Computed values

Compound  System  Functional  Remark  Fermi level above the conduction band edge [eV]
wurtzite CdSe (P63mc) with Cl on 6.25% of the Se sites (1.1×10²¹ cm⁻³)  periodic array of neutral dopants, at the undoped r2SCAN+rVV10 lattice, no spin-orbit coupling  TASK on r2SCAN geometries  not checked against measurements  1.278